Computed values

amorphous SiO₂ with 4.1 OH/nm², band of the O-H stretch of hydrogen-bonded OH bonded to Si (the lower in wavenumber of 2 such; one mode per cell) at the reacting site before the step (O)2Hf(NEtMe)2* + H2O → (O)2Hf(NEtMe)(OH)* + HNEtMe (earlier: Hf(NEtMe)4 binds at O-H and loses NEtMe as HNEtMe, then the grafted group loses NEtMe as HNEtMe to another O-H), lateral cell size 1.5 nm²; r2SCAN+rVV10 (remark: such values missed their lab check in r2SCAN+rVV10; one small patch, and a learned potential made the glass; rough for a hydrogen-bonded group); Morse-corrected vibrational frequency 3242 cm⁻¹